DFT results

We ran HSE06 on r2SCAN geometries on an O atom (neighbours In at 2.02 Å (which has 4 O), In at 2.10 Å (6 O), In at 2.12 Å (4 O); 3.11 Å from the defect) at an O vacancy (charge +1; the missing O was bonded to 3 In and 1 Ga; nearest metals In at 2.1 Å, In at 2.1 Å, Ga at 2.4 Å, In at 2.6 Å and In at 3.6 Å) in amorphous In-Ga-O with In:Ga = 3:1 (remark: not checked against measurements; a learned potential made the glass; it may ionize in a larger cell; this form is never the stable one in HSE06) and found that its A$_{iso}$(¹⁷O) is -45.8 MHz, its ¹⁷O hyperfine coupling A$_{xx}$ (smallest-magnitude principal value) is -38.9 MHz, its intermediate-magnitude principal value of the ¹⁷O hyperfine tensor is -39.0 MHz and its ¹⁷O hyperfine principal value (largest in magnitude) is -59.5 MHz.
We ran HSE06 on r2SCAN geometries on an O atom (neighbours Ga at 1.85 Å (which has 3 O), Zn at 2.02 Å (4 O), In at 2.14 Å (5 O); 2.65 Å from the defect) at an O vacancy (charge +1; the missing O was bonded to 2 Ga and 1 Zn; nearest metals Ga at 1.7 Å, Ga at 2.2 Å, Ga at 3.1 Å, Zn at 3.3 Å and Zn at 3.4 Å) in a-InGaZnO (In:Ga:Zn = 1:1:2) (remark: not checked against measurements; a learned potential made the glass; this form is never the stable one in HSE06) and found that its A$_{iso}$(¹⁷O) is -48.6 MHz, its ¹⁷O hyperfine coupling A$_{xx}$ (smallest-magnitude principal value) is -41.5 MHz, its intermediate-magnitude principal value of the ¹⁷O hyperfine tensor is -42.0 MHz and its ¹⁷O hyperfine principal value (largest in magnitude) is -62.5 MHz.
When an O atom (neighbours Ga at 2.06 Å (which has 5 O), Zn at 2.12 Å (4 O), In at 2.22 Å (5 O), In at 2.41 Å (4 O), In at 2.55 Å (5 O); 5.05 Å from the defect) at an O vacancy holding one H (charge 0; as H on metal; the missing O was bonded to 1 In, 1 Ga and 1 Zn; nearest metals Zn at 1.4 Å, Ga at 2.0 Å, In at 3.0 Å, In at 3.2 Å and Ga at 3.3 Å) in amorphous InGaZnO$_4$ quenched at 270 K/ps is calculated with HSE06 on r2SCAN geometries (remark: not checked against measurements; a learned potential made the glass; it may ionize in a larger cell; this form is never the stable one in HSE06), the A$_{iso}$(¹⁷O) is -94.0 MHz, the ¹⁷O hyperfine coupling A$_{xx}$ (smallest-magnitude principal value) is -77.0 MHz, the intermediate-magnitude principal value of the ¹⁷O hyperfine tensor is -78.0 MHz and the ¹⁷O hyperfine principal value (largest in magnitude) is -128 MHz.
We ran DFT-r2SCAN on an O atom (neighbours Zn at 2.10 Å (which has 4 O), In at 2.13 Å (6 O), In at 2.17 Å (4 O), In at 2.18 Å (6 O); 3.39 Å from the defect) at an O vacancy (charge +1; the missing O was bonded to 1 In and 2 Zn; nearest metals Zn at 1.8 Å, In at 1.8 Å, Zn at 1.9 Å, Ga at 3.5 Å and Ga at 3.7 Å) in a-InGaZnO (In:Ga:Zn = 1:2:1) (remark: not checked against measurements; a learned potential made the glass; this form is never the stable one in HSE06) and found that its A$_{iso}$(¹⁷O) is -66.1 MHz, its ¹⁷O hyperfine coupling A$_{xx}$ (smallest-magnitude principal value) is -55.4 MHz, its intermediate-magnitude principal value of the ¹⁷O hyperfine tensor is -55.6 MHz and its ¹⁷O hyperfine principal value (largest in magnitude) is -87.3 MHz.
When an O atom (neighbours In at 2.11 Å (which has 5 O), In at 2.17 Å (4 O), In at 2.18 Å (6 O), In at 2.29 Å (6 O); 3.33 Å from the defect) at an O vacancy (charge +1; the missing O was bonded to 2 In and 1 Ga; nearest metals In at 1.8 Å, In at 2.1 Å, Ga at 2.6 Å, Ga at 3.2 Å and Ga at 3.4 Å) in amorphous In-Ga-O with In:Ga = 2:1 is calculated with DFT-r2SCAN (remark: not checked against measurements; a learned potential made the glass; this form is never the stable one in HSE06), the A$_{iso}$(¹⁷O) is -33.3 MHz, the ¹⁷O hyperfine coupling A$_{xx}$ (smallest-magnitude principal value) is -25.3 MHz, the intermediate-magnitude principal value of the ¹⁷O hyperfine tensor is -25.4 MHz and the ¹⁷O hyperfine principal value (largest in magnitude) is -49.2 MHz.
When an O atom (neighbours Ga at 1.84 Å (which has 3 O), Ga at 1.93 Å (5 O), Zn at 2.09 Å (4 O); 3.57 Å from the defect) at an O vacancy (charge +1; the missing O was bonded to 2 Ga and 2 Zn; nearest metals Ga at 2.2 Å, Ga at 2.3 Å, Zn at 2.4 Å, Zn at 2.6 Å and Ga at 3.5 Å) in amorphous Ga-Zn-O with Ga:Zn = 2:1 is calculated with HSE06 on r2SCAN geometries (remark: not checked against measurements; a learned potential made the glass; this form is never the stable one in HSE06), the A$_{iso}$(¹⁷O) is -52.0 MHz, the ¹⁷O hyperfine coupling A$_{xx}$ (smallest-magnitude principal value) is -31.0 MHz, the intermediate-magnitude principal value of the ¹⁷O hyperfine tensor is -31.6 MHz and the ¹⁷O hyperfine principal value (largest in magnitude) is -93.5 MHz.
When an O atom (neighbours Ga at 1.85 Å (which has 4 O), Zn at 1.97 Å (5 O), Zn at 1.99 Å (4 O), Zn at 2.19 Å (5 O); 2.39 Å from the defect) at interstitial H (charge 0; as H on metal; nearest metals Zn at 1.8 Å, Zn at 2.4 Å, Ga at 2.7 Å, Ga at 2.8 Å and In at 3.3 Å) in amorphous In-Ga-Zn oxide (In:Ga:Zn = 1:3:6) is calculated with LAK on r2SCAN geometries (remark: a learned potential made the glass; the structure isn't a minimum in HSE06; this form is never the stable one in HSE06), the A$_{iso}$(¹⁷O) is -56.2 MHz, the ¹⁷O hyperfine coupling A$_{xx}$ (smallest-magnitude principal value) is -38.0 MHz, the intermediate-magnitude principal value of the ¹⁷O hyperfine tensor is -38.5 MHz and the ¹⁷O hyperfine principal value (largest in magnitude) is -92.1 MHz.
When an O atom (neighbours Zn at 2.00 Å (which has 4 O), In at 2.13 Å (5 O), In at 2.14 Å (6 O); H at 2.27 Å; 2.27 Å from the defect) at interstitial H (charge 0; as H on metal; nearest metals Zn at 1.9 Å, In at 2.1 Å, In at 2.4 Å, Zn at 2.8 Å and In at 3.3 Å) in amorphous In-Ga-Zn oxide (In:Ga:Zn = 3:1:2) is calculated with HSE06 on r2SCAN geometries (remark: a learned potential made the glass; the structure isn't a minimum in HSE06; this form is never the stable one in HSE06), the A$_{iso}$(¹⁷O) is -37.0 MHz, the ¹⁷O hyperfine coupling A$_{xx}$ (smallest-magnitude principal value) is -6.0 MHz, the intermediate-magnitude principal value of the ¹⁷O hyperfine tensor is -7.0 MHz and the ¹⁷O hyperfine principal value (largest in magnitude) is -98.0 MHz.
We ran LAK on r2SCAN geometries on an O atom (neighbours Ga at 1.87 Å (which has 4 O), Zn at 1.93 Å (3 O), Zn at 2.00 Å (3 O), Zn at 2.11 Å (4 O); 2.87 Å from the defect) at an O vacancy (charge +1; the missing O was bonded to 4 Zn; nearest metals Zn at 1.8 Å, Zn at 2.1 Å, Zn at 2.3 Å, Zn at 2.5 Å and Zn at 3.4 Å) in amorphous Ga-Zn-O with Ga:Zn = 1:5 (remark: not checked against measurements; a learned potential made the glass; this form is never the stable one in HSE06) and found that its A$_{iso}$(¹⁷O) is -76.0 MHz, its ¹⁷O hyperfine coupling A$_{xx}$ (smallest-magnitude principal value) is -66.0 MHz, its intermediate-magnitude principal value of the ¹⁷O hyperfine tensor is -66.0 MHz and its ¹⁷O hyperfine principal value (largest in magnitude) is -96.0 MHz.
When an O atom (neighbours Zn at 1.89 Å (which has 4 O), Ga at 2.03 Å (5 O), Ga at 2.29 Å (5 O); H at 0.995 Å; 1.0 Å from the defect) at interstitial H (charge 0; as a hydroxyl; nearest metals Ga at 2.1 Å, Ga at 2.4 Å, Zn at 2.4 Å, Ga at 2.6 Å and Ga at 3.3 Å) in amorphous In-Ga-Zn oxide (In:Ga:Zn = 1:4:1) is calculated with DFT-r2SCAN (remark: not checked against measurements; a learned potential made the glass; it may ionize in a larger cell; this form is never the stable one in HSE06), the A$_{iso}$(¹⁷O) is -79.0 MHz, the ¹⁷O hyperfine coupling A$_{xx}$ (smallest-magnitude principal value) is -66.0 MHz, the intermediate-magnitude principal value of the ¹⁷O hyperfine tensor is -66.0 MHz and the ¹⁷O hyperfine principal value (largest in magnitude) is -103 MHz.
We ran LAK on r2SCAN geometries on an O atom (neighbours Ga at 1.82 Å (which has 5 O), Ga at 1.85 Å (4 O), Zn at 2.14 Å (4 O); 1.62 Å from the defect) at an O vacancy holding one H (charge 0; as H on metal; the missing O was bonded to 2 Ga and 2 Zn; nearest metals Zn at 1.8 Å, Ga at 1.9 Å, Zn at 2.2 Å, Ga at 2.3 Å and Ga at 3.2 Å) in amorphous Ga-Zn-O with Ga:Zn = 5:1 (remark: not checked against measurements; a learned potential made the glass; this form is never the stable one in HSE06) and found that its A$_{iso}$(¹⁷O) is -46.6 MHz, its ¹⁷O hyperfine coupling A$_{xx}$ (smallest-magnitude principal value) is -26.4 MHz, its intermediate-magnitude principal value of the ¹⁷O hyperfine tensor is -27.0 MHz and its ¹⁷O hyperfine principal value (largest in magnitude) is -86.4 MHz.
We ran LAK on r2SCAN geometries on an O atom (neighbours Ga at 1.85 Å (which has 3 O), Ga at 1.87 Å (4 O), Ga at 2.06 Å (6 O); 2.7 Å from the defect) at an O vacancy (charge +1; the missing O was bonded to 1 In and 2 Ga; nearest metals Ga at 1.5 Å, Ga at 1.9 Å, In at 2.4 Å, Ga at 3.5 Å and Ga at 3.5 Å) in amorphous In-Ga-O with In:Ga = 1:2 (remark: not checked against measurements; a learned potential made the glass; this form is never the stable one in HSE06) and found that its A$_{iso}$(¹⁷O) is -31.0 MHz, its ¹⁷O hyperfine coupling A$_{xx}$ (smallest-magnitude principal value) is -18.0 MHz, its intermediate-magnitude principal value of the ¹⁷O hyperfine tensor is -18.5 MHz and its ¹⁷O hyperfine principal value (largest in magnitude) is -56.5 MHz.
When an O atom (neighbours Ga at 1.84 Å (which has 3 O), Zn at 1.96 Å (4 O), Zn at 1.97 Å (4 O), Zn at 2.16 Å (4 O); 2.79 Å from the defect) at an O vacancy (charge +1; the missing O was bonded to 2 Ga and 2 Zn; nearest metals Ga at 1.8 Å, Ga at 1.9 Å, Zn at 2.5 Å, Zn at 2.7 Å and Zn at 3.3 Å) in a-InGaZnO (In:Ga:Zn = 1:1:4) is calculated with DFT-r2SCAN (remark: not checked against measurements; a learned potential made the glass; it may ionize in a larger cell; this form is never the stable one in HSE06), the A$_{iso}$(¹⁷O) is -52.8 MHz, the ¹⁷O hyperfine coupling A$_{xx}$ (smallest-magnitude principal value) is -43.0 MHz, the intermediate-magnitude principal value of the ¹⁷O hyperfine tensor is -43.1 MHz and the ¹⁷O hyperfine principal value (largest in magnitude) is -72.2 MHz.
We ran LAK on r2SCAN geometries on an O atom (neighbours Ga at 1.89 Å (which has 3 O), Zn at 2.04 Å (4 O), In at 2.13 Å (4 O), In at 2.46 Å (6 O); 2.41 Å from the defect) at an O vacancy (charge +1; the missing O was bonded to 1 In, 1 Ga and 1 Zn; nearest metals Ga at 1.8 Å, Zn at 1.9 Å, In at 2.4 Å, Zn at 3.3 Å and Zn at 3.4 Å) in a-InGaZnO (In:Ga:Zn = 2:1:2) (remark: not checked against measurements; a learned potential made the glass; this form is never the stable one in HSE06) and found that its A$_{iso}$(¹⁷O) is -38.6 MHz, its ¹⁷O hyperfine coupling A$_{xx}$ (smallest-magnitude principal value) is -26.8 MHz, its intermediate-magnitude principal value of the ¹⁷O hyperfine tensor is -27.2 MHz and its ¹⁷O hyperfine principal value (largest in magnitude) is -61.9 MHz.
When an O atom (neighbours Ga at 2.04 Å (which has 5 O), In at 2.06 Å (6 O), In at 2.15 Å (6 O), In at 2.27 Å (5 O); 2.95 Å from the defect) at an O vacancy (charge +1; the missing O was bonded to 2 In and 2 Ga; nearest metals In at 2.1 Å, Ga at 2.3 Å, In at 2.3 Å, Ga at 2.4 Å and In at 3.0 Å) in a-InGaZnO (In:Ga:Zn = 3:2:1) is calculated with LAK on r2SCAN geometries (remark: not checked against measurements; a learned potential made the glass; it may ionize in a larger cell; this form is never the stable one in HSE06), the A$_{iso}$(¹⁷O) is -60.5 MHz, the ¹⁷O hyperfine coupling A$_{xx}$ (smallest-magnitude principal value) is -54.7 MHz, the intermediate-magnitude principal value of the ¹⁷O hyperfine tensor is -55.0 MHz and the ¹⁷O hyperfine principal value (largest in magnitude) is -71.8 MHz.
We ran LAK on r2SCAN geometries on an O atom (neighbours Zn at 2.02 Å (which has 4 O), In at 2.08 Å (5 O), In at 2.33 Å (4 O), In at 2.36 Å (6 O); 4.62 Å from the defect) at an O vacancy holding one H (charge 0; as H on metal; the missing O was bonded to 3 In and 1 Zn; nearest metals Zn at 1.9 Å, In at 2.5 Å, Zn at 2.6 Å, In at 2.6 Å and In at 2.8 Å) in a-InGaZnO (In:Ga:Zn = 5:1:6) (remark: not checked against measurements; a learned potential made the glass; the structure isn't a minimum in HSE06; it may ionize in a larger cell; this form is never the stable one in HSE06) and found that its A$_{iso}$(¹⁷O) is -83.0 MHz, its ¹⁷O hyperfine coupling A$_{xx}$ (smallest-magnitude principal value) is -76.0 MHz, its intermediate-magnitude principal value of the ¹⁷O hyperfine tensor is -76.0 MHz and its ¹⁷O hyperfine principal value (largest in magnitude) is -97.0 MHz.
We ran HSE06 on r2SCAN geometries on an O atom (neighbours Ga at 1.87 Å (which has 4 O), Zn at 2.01 Å (5 O), In at 2.14 Å (4 O); 5.27 Å from the defect) at an O vacancy holding one H (charge 0; as H on metal; the missing O was bonded to 2 Ga and 1 Zn; nearest metals Ga at 1.9 Å, Zn at 1.9 Å, Ga at 2.5 Å, Ga at 3.2 Å and In at 3.4 Å) in a-InGaZnO (In:Ga:Zn = 1:3:2) (remark: not checked against measurements; a learned potential made the glass; this form is never the stable one in HSE06) and found that its A$_{iso}$(¹⁷O) is -110 MHz, its ¹⁷O hyperfine coupling A$_{xx}$ (smallest-magnitude principal value) is -92.0 MHz, its intermediate-magnitude principal value of the ¹⁷O hyperfine tensor is -92.0 MHz and its ¹⁷O hyperfine principal value (largest in magnitude) is -147 MHz.
When an O atom (neighbours Zn at 1.95 Å (which has 4 O), Zn at 1.96 Å (4 O), Zn at 1.97 Å (5 O), Zn at 2.08 Å (5 O); 2.37 Å from the defect) at interstitial H (charge 0; as H on metal; nearest metals Zn at 1.9 Å, Zn at 1.9 Å, Zn at 2.8 Å, Ga at 2.9 Å and Ga at 3.4 Å) in amorphous Ga-Zn-O with Ga:Zn = 1:2 is calculated with HSE06 on r2SCAN geometries (remark: a learned potential made the glass; the structure isn't a minimum in HSE06; this form is never the stable one in HSE06), the A$_{iso}$(¹⁷O) is -51.0 MHz, the ¹⁷O hyperfine coupling A$_{xx}$ (smallest-magnitude principal value) is -20.0 MHz, the intermediate-magnitude principal value of the ¹⁷O hyperfine tensor is -20.0 MHz and the ¹⁷O hyperfine principal value (largest in magnitude) is -114 MHz.
When an O atom (neighbours Ga at 1.84 Å (which has 3 O), In at 2.13 Å (5 O), In at 2.41 Å (6 O); 3.22 Å from the defect) at an O vacancy (charge +1; the missing O was bonded to 2 In, 1 Ga and 1 Zn; nearest metals Ga at 1.9 Å, In at 2.4 Å, In at 2.5 Å, Zn at 2.5 Å and In at 3.6 Å) in a-InGaZnO (In:Ga:Zn = 3:1:1) is calculated with HSE06 on r2SCAN geometries (remark: not checked against measurements; a learned potential made the glass; it may ionize in a larger cell; this form is never the stable one in HSE06), the A$_{iso}$(¹⁷O) is -65.7 MHz, the ¹⁷O hyperfine coupling A$_{xx}$ (smallest-magnitude principal value) is -60.5 MHz, the intermediate-magnitude principal value of the ¹⁷O hyperfine tensor is -60.7 MHz and the ¹⁷O hyperfine principal value (largest in magnitude) is -75.9 MHz.
We ran LAK on r2SCAN geometries on an O atom (neighbours Zn at 2.07 Å (which has 4 O), In at 2.08 Å (5 O), In at 2.11 Å (6 O), Zn at 2.21 Å (5 O); 2.52 Å from the defect) at interstitial H (charge 0; as H on metal; nearest metals Zn at 1.7 Å, Zn at 1.8 Å, Zn at 2.9 Å, In at 3.1 Å and Zn at 3.2 Å) in amorphous In-Zn-O with In:Zn = 1:2 (remark: a learned potential made the glass; this form is never the stable one in HSE06) and found that its A$_{iso}$(¹⁷O) is -40.1 MHz, its ¹⁷O hyperfine coupling A$_{xx}$ (smallest-magnitude principal value) is -24.4 MHz, its intermediate-magnitude principal value of the ¹⁷O hyperfine tensor is -24.6 MHz and its ¹⁷O hyperfine principal value (largest in magnitude) is -71.3 MHz.
We ran LAK on r2SCAN geometries on an O atom (neighbours Ga at 1.86 Å (which has 4 O), Zn at 1.93 Å (4 O), In at 2.11 Å (4 O); 2.98 Å from the defect) at an O vacancy (charge +1; the missing O was bonded to 1 In and 2 Ga; nearest metals Ga at 1.8 Å, In at 1.9 Å, Ga at 2.8 Å, Ga at 3.2 Å and Ga at 3.6 Å) in amorphous In-Ga-Zn oxide (In:Ga:Zn = 2:3:1) (remark: not checked against measurements; a learned potential made the glass; this form is never the stable one in HSE06) and found that its A$_{iso}$(¹⁷O) is -49.5 MHz, its ¹⁷O hyperfine coupling A$_{xx}$ (smallest-magnitude principal value) is -37.9 MHz, its intermediate-magnitude principal value of the ¹⁷O hyperfine tensor is -38.4 MHz and its ¹⁷O hyperfine principal value (largest in magnitude) is -72.2 MHz.
When an O atom (neighbours In at 2.16 Å (which has 6 O), In at 2.17 Å (5 O), In at 2.30 Å (5 O), In at 2.34 Å (6 O); 3.08 Å from the defect) at an O vacancy (charge +1; the missing O was bonded to 1 In and 2 Zn; nearest metals Zn at 1.8 Å, In at 2.0 Å, Zn at 2.3 Å, In at 3.1 Å and In at 3.6 Å) in amorphous In-Zn-O with In:Zn = 5:1 is calculated with HSE06 on r2SCAN geometries (remark: not checked against measurements; a learned potential made the glass; it may ionize in a larger cell; this form is never the stable one in HSE06), the A$_{iso}$(¹⁷O) is -53.0 MHz, the ¹⁷O hyperfine coupling A$_{xx}$ (smallest-magnitude principal value) is -45.2 MHz, the intermediate-magnitude principal value of the ¹⁷O hyperfine tensor is -45.4 MHz and the ¹⁷O hyperfine principal value (largest in magnitude) is -68.4 MHz.
We ran DFT-r2SCAN on an O atom (neighbours Zn at 2.06 Å (which has 4 O), In at 2.20 Å (5 O), In at 2.24 Å (5 O), In at 2.53 Å (6 O), In at 2.54 Å (6 O); 2.89 Å from the defect) at an O vacancy holding one H (charge 0; as H on metal; the missing O was bonded to 2 In, 1 Ga and 1 Zn; nearest metals In at 1.7 Å, In at 1.8 Å, Ga at 2.5 Å, Zn at 2.6 Å and Zn at 3.2 Å) in amorphous In-Ga-Zn oxide (In:Ga:Zn = 2:1:3) (remark: not checked against measurements; a learned potential made the glass; this form is never the stable one in HSE06) and found that its A$_{iso}$(¹⁷O) is -29.9 MHz, its ¹⁷O hyperfine coupling A$_{xx}$ (smallest-magnitude principal value) is -19.7 MHz, its intermediate-magnitude principal value of the ¹⁷O hyperfine tensor is -19.8 MHz and its ¹⁷O hyperfine principal value (largest in magnitude) is -50.0 MHz.
We ran HSE06 on r2SCAN geometries on an O atom (neighbours Ga at 1.93 Å (which has 5 O), In at 2.04 Å (5 O), In at 2.05 Å (5 O); 2.11 Å from the defect) at an O vacancy (charge +1; the missing O was bonded to 3 In; nearest metals In at 2.0 Å, In at 2.1 Å, In at 2.5 Å, Ga at 3.4 Å and In at 3.4 Å) in amorphous In-Ga-O with In:Ga = 1:1 (remark: not checked against measurements; a learned potential made the glass; this form is never the stable one in HSE06) and found that its A$_{iso}$(¹⁷O) is -40.5 MHz, its ¹⁷O hyperfine coupling A$_{xx}$ (smallest-magnitude principal value) is -32.7 MHz, its intermediate-magnitude principal value of the ¹⁷O hyperfine tensor is -32.7 MHz and its ¹⁷O hyperfine principal value (largest in magnitude) is -56.0 MHz.